Simulation summary

* Au2PdCa [#123]: hybrid DFT (HSE06) calculated band gap 0.00 eV